Calculated properties

isolated slab with 8 metal-atom layers built from bulk P42/nmc ZrO$_{2}$ in the (101) orientation, indexed on a 3.6 × 3.6 × 5.2 Å cell, in-plane lattice relaxed, with areas as cut, bare; r²SCAN+rVV10 (remark: not checked against measurements; the k-mesh can miss a band edge); ionisation energy (mean of both faces) 7.32 eV; electron affinity (mean of both faces) 3.05 eV; calculated band gap (counting any surface states) 4.26 eV